Crystal & Space group & Functional & Im ε$_{inter}$ at ħω = 3 eV & Im ε$_{inter}$ at ħω = 5 eV \\
\hline
YAcCu$_2$Ge$_2$ & P-3m1, trigonal & DFT-r2SCAN & 9.4 & 9.8 \\